crystal  symmetry  case  functional  remark  result
clean (111)-oriented Cu2O surface  -  surface Cu atom (bonded to 2 O; 0.7 Å below the surface's top heavy atom; one of 12 alike)  r²SCAN on r²SCAN+rVV10 geometries  another termination may be more stable; the surface is metastable, as it has a lower form; less sure, as electrons probably drifted into a level that the hole pulls down  final-state Bader charge of Cu, including the core-hole charge 1.13 e
the reaction Al(N(CH3)2)(Me-amd)* → Al(N(CH3)2)* + Me-amd* on Al/Ir-terminated IrAl(110)  -  Me-amd: N,N'-dimethylacetamidinate  RPBE//rev-vdW-DF2  this method puts whole depositions too far uphill  reaction energy for separately adsorbed reactants and products 0.41 eV
InGaZnO4 in a low-density amorphous state at 4.75 g/cm³  -  Ga atom (neighbours O at 1.83, 1.86 and 1.89 Å; H at 1.54 Å; nearest metal Ga at 3.06 Å; 1.54 Å from the defect) at interstitial H (charge -1; as H on metal; nearest metals Ga at 1.5 Å and In at 3.3 Å)  LAK on r²SCAN geometries  such values missed their lab check; a learned potential made the glass; usually not the lowest form at this charge  C_Q(⁷¹Ga) -29.3 MHz; asymmetry parameter η of the electric field gradient tensor 0.58
O in place of one Si atom 0.6 Å below the Si-terminated hexagonal MoSi2(10-11) surface  -  optimized geometry has O off its nominal site  rev-vdW-DF2  this method missed its lab check on pure metals; metastable, as the impurity lies lower away from the site  substitutional formation energy E_f (μ_O from gaseous H2O minus H2, μ_Si from bulk solid Si) 0.61 eV; segregation energy ΔE_seg referenced to a like site 4.5 Å beneath the surface (negative values favour this site) -2.31 eV
amorphous carbon-doped silicon oxide (SiCOH) with a methyl/Si molar ratio of unity (represented by Si22C22O33H66)  -  one CH4 molecule, at rest in the lowest-energy site of one cell, centered 2.07 Å from the nearest atom of the pristine glass, shortest H–H contact 2.50 Å  r²SCAN+rVV10  the glass is a bond-switching model  highest harmonic frequency of the guest (host atoms fixed) 3140 cm-1; 2nd highest harmonic eigenfrequency of the guest with the glass immobilised 3130 cm-1; 3rd highest harmonic eigenfrequency of the guest with the glass immobilised 3120 cm-1; ω_harm of the guest (4th highest mode, fixed host) 3010 cm-1; ω_harm of the guest (5th highest mode, fixed host) 1550 cm-1; ω_harm of the guest (6th highest mode, fixed host) 1540 cm-1
0.25 ML O(fcc)/Ir(111)-(2×2)  -  Si atom (in Cl3Si; bonded to 3 Cl, and to O of the surface) of reacted Si2Cl6 (split into Cl2Si (on Ir and O), Cl3OSi (with O from the slab, on Ir) and Cl (on Ir)), at a coverage of 0.98/nm²  RPBE ΔSCF on r²SCAN+rVV10 geometries  not checked against measurements; other products may be lower  Si 2p3/2 core-level shift relative to Si bonded to 3 Cl and one Si in gas-phase Si2Cl6 after adding the work function of the adsorbate-free surface -0.58 eV
alpha-aluminum oxide  -  oxygen divacancy, charge -1, spin 1/2, about Ci symmetry, nucleus: O with 4 Al at 1.84 to 1.99 Å, 3.97 Å from the atom with the most spin, mean of 2 alike  HSE06  -  oxygen-17 hyperfine interaction tensor eigenvalue closest to zero -39.9 MHz; intermediate-magnitude principal value of the ¹⁷O hyperfine tensor -40.1 MHz; largest-magnitude principal value of the ¹⁷O hyperfine tensor -49.1 MHz; core-polarisation term of the isotropic ¹⁷O HFCC 1.63 MHz
amorphous InGaZnO_x (In/Ga/Zn molar ratio 4/2/3)  -  O atom (bonded to 3 In and 1 Zn; 3.18 Å from the defect) at an O vacancy (charge 0; the missing O was bonded to 1 In and 2 Ga; nearest metals Ga at 1.5 Å, In at 1.7 Å, Ga at 2.9 Å, In at 3.0 Å and Zn at 3.2 Å)  HSE06 on r²SCAN geometries  such values missed their lab check; a learned potential made the glass  NQCC C_Q for ¹⁷O -2.75 MHz
freestanding Hf0.5Zr0.5O2 membrane with (110) faces and 8 cation layers, derived from the tetragonal P42/nmc polymorph  -  hkl for a 3.6 × 3.6 × 5.2 Å cell, Hf/Zr planes alternating, 2 × (O → 2 F) per face per 26 Å²  HSE06 on r²SCAN+rVV10 geometries  not checked against measurements; it may have no barrier to the lower form; only metastable; the k-mesh can miss a band edge  IP (surface with the higher vacuum level) 8.81 eV; surface ionization potential on the side where the vacuum level lies lower 8.73 eV; χ (face with higher E_vac) 3.02 eV; EEA on the low-vacuum-level side of the slab 2.94 eV; calculated band-gap energy (counting any surface states) 5.80 eV
bare Cu(111)  -  reaction C6H4N3* + H2O → benzotriazole + OH* at a full inhibitor layer of benzotriazole (bound by benzotriazole → C6H4N3* + ½ H2; 4.7 per nm²), 1.48 nm² cell  rev-vdW-DF2//r²SCAN+rVV10  r2SCAN+rVV10 missed its lab check on layers' densities and losses; includes a rearrangement of the surface  surface reaction barrier starting from the adsorbed state 0.07 eV
(10-10) face of GaN with no preadsorbed species  -  etch step PF3(g) → F (on 1 Ga) + PF2 (on 1 Ga and 1 N) (PF3 breaking its P-F bond), A_cell = 0.99 nm²  RPBE//r²SCAN+rVV10  not checked against measurements; the path starts from an adduct; the saddle covers only a later part of the step  E_act (adsorbed reactants → TS) 0.11 eV; transition-state energy relative to the separated reactants 0.31 eV; overall activation barrier ΔE‡ (largest uphill difference between any state and a subsequent one) 0.31 eV
amorphous oxide of Ga and Zn in the atomic ratio 1:2  -  O atom (bonded to 4 Zn; to 1 Ga and 3 Zn without the defect; 2.36 Å from the defect) at an O vacancy holding one H (charge -1; as H on metal; the missing O was bonded to 1 Ga and 3 Zn; nearest metals Zn at 1.5 Å, Zn at 1.6 Å, Zn at 1.8 Å, Zn at 2.0 Å and Zn at 3.3 Å)  r2SCAN  such values missed their lab check; a learned potential made the glass; metals trap two of the electrons, and in HSE06 such forms are almost never as stable as charge +1  NQCC C_Q for ¹⁷O -1.60 MHz; asymmetry parameter η of the electric field gradient tensor 0.50
C54 TiSi2(001) / 7 atomic planes of N-terminated rock-salt TaN(111) / C54 TiSi2(001) junction  -  bottom to top, 3:7:3 surface-cell matching, strain up to 0.4%, close-packed rows rotated by 18° then 18° from one crystal to the next, a < b < c  PBEsol  the same calculation in r2SCAN missed its lab check; an idealized interface  interfacial work of adhesion, TaN to upper TiSi2 1.90 J/m^2
Hf-O cleavage reaction in the wet etch of Hf silicate by aqueous OH⁻ (model cluster Hf(OH)3-OSi(OH)3)  -  3 additional explicit water molecules, 1 M etchant, hydrolysis  ωB97M-V/SMD//B3LYP-D4  this method missed its lab check; the change with temperature is unreliable; the metal has fewer neighbors than in many solids, so may react far more easily than its film; the metal may hold too few waters; ωB97M-V's barriers on metals are below measured ones; forms with a further bridge, which can be much lower, were left out  Δ‡G at 80 °C (greatest increase from the reactants or any preceding local minimum) 56.8 kJ mol⁻¹; log10 of the pseudo-first-order Eyring rate constant per bond in s⁻¹ at 80 °C and 1 mol/L etchant 4.5
electron-induced dipolar dissociation of gaseous SbFCl2 into F⁻ and SbCl2⁺  -  -  B2GP-PLYP-D3(BJ)//ωB97X-D3(BJ)  not checked against measurements  0 K thermochemical limit for the reaction 9.52 eV
Ir(CH2CHCH)(CO)3* decomposition to Ir(CO)3* + CH2CHCH* on an Si-terminated IrSi(011) slab with axes labelled so that b < a < c  -  -  rev-vdW-DF2  a lower path, on which other bonds change too, may exist  breaking Ir-C bond distance at the TS 2.35 Å; imaginary frequency of the transition state (magnitude, rigid slab) 345 cm-1; q_Bader(ads) at the TS -1.87 e; zero-point vibrational energy correction to the forward reaction barrier -0.02 eV
clean CoSi2(111) surface with Si–Co–Si trilayer termination  -  surface Si atom (bonded to 3 Co and Si, and to N of the adsorbate; 0.1 Å above the adsorbate-free surface's top heavy atom) beside intact adsorbed Zr(NEtMe)4, at a coverage of 0.91/nm²  r²SCAN ΔSCF on r²SCAN+rVV10 geometries  its lab check passed, but had no case like this  Si 2p3/2 core-electron binding energy (CEBE) from EF on a scale anchored to one measured line 99.36 eV; ΔEB(Si 2p3/2) relative to the substrate line -0.03 eV; initial-state Si 2p3/2 chemical shift referenced to the substrate signal -0.04 eV; final-state relaxation term in BE(Si 2p3/2) − BE(substrate Si 2p3/2) 0.01 eV
amorphous InGaZnO_x (In/Ga/Zn molar ratio 1/1/2)  -  In atom (neighbours O at 2.08, 2.12, 2.12, 2.14 and 2.57 Å; nearest metal Zn at 3.08 Å; 4.21 Å from the defect) at an O vacancy (charge +1; the missing O was bonded to 1 In, 1 Ga and 2 Zn; nearest metals Zn at 1.7 Å, Zn at 2.0 Å, In at 2.3 Å, Ga at 2.9 Å and Ga at 3.7 Å)  r2SCAN  not checked against measurements; a learned potential made the glass; this method's Ga and In couplings were 30 to 70% too small in two measured radicals; the isotropic part lacks core polarization; this form is never the stable one in HSE06  a_iso(¹¹⁵In) 83.9 MHz; ¹¹⁵In hyperfine interaction along the principal axis of weakest coupling 82.7 MHz; ¹¹⁵In A-tensor principal value (middle by absolute value) 83.0 MHz; principal value of A(¹¹⁵In) with the largest magnitude 85.9 MHz
isolated Pt atom on suspended defect-free graphene, strained 2% biaxially in tension  -  -  rev-vdW-DF2 on r²SCAN+rVV10 geometries  the same calculation in r2SCAN+rVV10 missed its lab check  E_ads at the most favorable site, referenced to the isolated atom, positive for binding 1.97 eV; energy at the top of the pass-through barrier, relative to the atom far from the sheet 6.71 eV
AuAl2 (purple plague)  No. 225  random substitution of aluminum by gold, defect-to-lattice-site ratio 5.8:100, corresponding to 9% of the aluminum positions  PBEsol  -  minimum Au–Au nearest-neighbor distance 2.70 Å; smallest separation between any gold atom and its nearest aluminum neighbour 2.49 Å; minimum Al–Al nearest-neighbor distance 2.84 Å
amorphous InGaZnO_x (In/Ga/Zn molar ratio 3/1/2)  -  O atom (bonded to 4 In; 2.51 Å from the defect) at an O vacancy holding one H (charge +1; as H on metal; the missing O was bonded to 4 In; nearest metals In at 2.0 Å, In at 2.3 Å, In at 2.4 Å, In at 2.4 Å and In at 3.4 Å)  r2SCAN  not checked against measurements; a learned potential made the glass; the structure isn't a minimum in HSE06; includes a lasting rearrangement of the glass; without the cell's charged background, about 0.2 eV higher per unit of positive charge; with the core hole its sign may differ  initial-state O 1s core-level binding energy shift relative to the O average in the defect-free film 0.74 eV; change in the atom's initial-state O 1s binding energy on introducing the defect 0.16 eV
dissociative ionization of gaseous TeCl(NCO) into Te(NCO) + Cl⁺ + 2 e⁻ by electron impact  -  -  B2GP-PLYP-D3(BJ)//ωB97X-D3(BJ)  not checked against measurements  0 K thermochemical limit for the reaction 15.37 eV
zinc blende GaN co-doped with 33.3% Mg and 16.7% Nb on the cation sites  -  zero external stress, random alloy modelled by one Ga24Mg16Nb8N48 SQS  LDA  not checked against measurements  energy difference from the wurtzite phase, E − E_wurtzite 54.7 meV per formula unit
reaction TiI4(gas) + 4 SiH2Cl2(gas) ⟶ TiSi2(solid) + 2 SiI2(gas) + 8 HCl(gas)  -  -  optB88-vdW//rev-vdW-DF2  this method missed its lab check, putting depositions too far uphill  ΔE_rxn (electronic) 9.39 eV; thermodynamic driving force as ΔG of reaction at 200 °C, each gas at 1 bar 6.05 eV; thermodynamic driving force as ΔG of reaction at 300 °C, each gas at 1 bar 5.40 eV; thermodynamic driving force as ΔG of reaction at 400 °C, each gas at 1 bar 4.75 eV
β-ZrF4(100)  -  ligand transfer F* + AlCl(CH3)2 → CH3* + AlFCl(CH3), which hands CH3 to a top Zr atom (originally bonded to 6 F), 1.54 nm² cell  transition-state theory on HSE06-D3(BJ)//r²SCAN+rVV10  r2SCAN+rVV10 missed its lab check on barriers; a higher saddle may lie on the way; the barrier may be largely the molecule's release from another site; the products lie above the transition state  log10(k/s⁻¹) from the adsorbed state at 150 °C 1.4; log10(k/s⁻¹) from the adsorbed state at 250 °C 3.4; log10(k/s⁻¹) from the adsorbed state at 350 °C 4.9
gaseous Bi(NMe2)⁺  -  doublet, cation of: (dimethylamido)bismuth  ωB97X-D3(BJ)  -  zero-point energy 2.242 eV
gas-phase reaction AlMe3(NH2Me) → AlMe3 + MeNH2  -  -  PBE0-D3(BJ)  this method missed its lab check  bond-breaking enthalpy at 298 K 110.7 kJ mol⁻¹; ΔS of reaction at T = 298 K and p = 1 bar 163 J/(mol K)
gas-phase abstraction pathway from CuI + CH3 to Cu + CH3I  -  -  transition-state theory with Eckart tunneling on ωB97M-V//ωB97X-D3(BJ)  not checked against measurements  decadic logarithm of the reaction rate constant in cm³ per molecule per second at 100 °C in the high-pressure limit -17.9; decadic logarithm of the reaction rate constant in cm³ per molecule per second at 200 °C in the high-pressure limit -16.8; decadic logarithm of the reaction rate constant in cm³ per molecule per second at 300 °C in the high-pressure limit -16.1; decadic logarithm of the reaction rate constant in cm³ per molecule per second at 400 °C in the high-pressure limit -15.6
dissociation of SnClI2 into SnI2 and Cl in the gas phase  -  -  B2GP-PLYP-D3(BJ)//ωB97X-D3(BJ)  not checked against measurements  BDE at 0 K 2.02 eV
the aqueous cleavage of the Ge-O bond of GeCl(OH)2-OGeH3 (a cluster model of GeO2) by HF  -  3 further explicit waters, etchant at 1 mol/L, associative path  r²SCAN-D4/SMD//B3LYP-D4  this method missed its lab check  Δ‡G at 25 °C (greatest increase from the reactants or any preceding local minimum) 30.5 kJ mol⁻¹; log10 of the pseudo-first-order Eyring rate constant per bond in s⁻¹ at 25 °C and 1 mol/L etchant 7.5
the aqueous cleavage of the Si-N bond of Si(NH2)3-N(SiH3)2 (a cluster model of silicon nitride) by H2PO4⁻  -  3 further explicit waters, etchant at 1 mol/L, associative path  ωB97M-V/SMD//B3LYP-D4  this method missed its lab check; the change with temperature is unreliable; probably overstates the barrier, as another protonated group would leave first; ωB97M-V's Si-N barriers are far below those from measured etch rates  ΔG‡ at 80 °C (maximum rise in G from the reactants or any prior on- or off-path minimum) 51.0 kJ mol⁻¹; log10 of the pseudo-first-order Eyring rate constant per bond in s⁻¹ at 80 °C and 1 mol/L etchant 5.3; ΔG‡ at 160 °C (maximum rise in G from the reactants or any prior on- or off-path minimum) 67.1 kJ mol⁻¹; log10 of the pseudo-first-order Eyring rate constant per bond in s⁻¹ at 160 °C and 1 mol/L etchant 4.9
an adlayer of atomic P on Si-terminated MnP-type RhSi(011) (axes b < a < c)  -  1.58 nm² cell  optB88-vdW//rev-vdW-DF2  not checked against measurements; at best metastable in rev-vdW-DF2  adlayer formation energy per adsorbate at 16.4/nm², with gaseous PH3 and H2 as reference states -0.38 eV